DFT results

(100) monoclinic CoGe surface, 17.1-Å-thick slab by PBE (remark: doubtful: the average over energy may be far from the value at the Fermi level itself, and can even change the other way) → density of states within about 0.2 eV of the Fermi energy 0.667 states/eV per atom
(110) TaHfB2 surface in P4/mmm, 7.0-Å-thick slab by r2SCAN (remark: doubtful) → density of states within about 0.2 eV of the Fermi energy 0.627 states/eV per atom
(100) Ga2BAsSb2 surface in Imm2, 5.9-Å-thick slab by r2SCAN → density of states within about 0.2 eV of the Fermi energy 0.128 states/eV per atom
MoWTe4 in Pmn21, 2D form, 3-layer by PBE+D3(BJ) → density of states within about 0.2 eV of the Fermi energy 0.258 states/eV per atom